DFT results

B4LaLuRh5 [No. 42] was studied in MS-PBEl (remark: doubtful: it includes the strain energy of another functional's geometry), where its E_mix (ref. La2Rh5B4 and Lu2Rh5B4, both Fmmm) equals 16.02 meV per atom.